DFT results

BeHg4STe4 (#44) / r2SCAN meta-GGA (remark: without LO-TO splitting) / top optical phonon 411 cm-1
Na2YBiO4 (P2/m) / r2SCAN+D3(BJ) (remark: without LO-TO splitting) / top optical phonon 486 cm-1
Ag2Zn5Al (I4/mmm) / MACE-MPA-0 (machine-learned potential) (remark: without LO-TO splitting) / top optical phonon 214 cm-1
Cs2Te5 (#12) / DFT (PBEsol) (remark: without LO-TO splitting) / top optical phonon 150 cm-1
CsRb2Bi (#225) / HSE12s (remark: without LO-TO splitting) / top optical phonon 70 cm-1
MgScAu2Si2 (P-6m2) / PET-OMAD-S (machine-learned potential) (remark: without LO-TO splitting) / top optical phonon 332 cm-1
rhombohedral potassium iodate (#160) / DFT (PBEsol) (remark: without LO-TO splitting) / top optical phonon 694 cm-1
CuAuIn4 (#123) / PET-OMat-S (machine-learned potential) (remark: without LO-TO splitting) / top optical phonon 150 cm-1
ordered InP0.5Sb0.5 (#160) / r2SCAN meta-GGA (remark: without LO-TO splitting) / top optical phonon 311 cm-1
HfRu2TiO8 (#65) / r2SCAN meta-GGA (remark: without LO-TO splitting) / top optical phonon 783 cm-1
CsCoS2 (#71), ε_[001] = -3.6%, uniaxial / MACE-MPA-0 (machine-learned potential) (remark: doubtful: it relaxed to a cell whose proportions differ from the given one's by over 8%; without LO-TO splitting) / top optical phonon 313 cm-1
ordered CdSe0.2Te0.8 (#160), biaxial ε∥ = -2%, (0001) plane / Stillinger-Weber (force field) (remark: without LO-TO splitting) / top optical phonon 241 cm-1
cristobalite-type PNO (#24), ε_[100] = +1.6%, uniaxial / r2SCAN+D4 (remark: without LO-TO splitting) / top optical phonon 1284 cm-1
TiSnGe2O8 (Imm2) / PET-MAD-S 1.6 (machine-learned potential) (remark: without LO-TO splitting) / top optical phonon 826 cm-1
MgTl2S4 (#166), lattice fixed to that of MgTl2Se4 / r2SCAN+D3(BJ) (remark: without LO-TO splitting) / top optical phonon 349 cm-1
MoIr2 (#63) / MACE-MPA-0 (machine-learned potential) (remark: without LO-TO splitting) / top optical phonon 201 cm-1